{"compound": "CaAg2SiSe4", "space_group": "I222", "system": "(100) surface, 7.0 Å film", "method": "SevenNet-0 (machine-learned potential)", "remark": "doubtful: the cells may differ in a second way, such as a distortion that only some of them made, so their differences needn't come from the stated change", "surface energy [J/m2]": 0.14}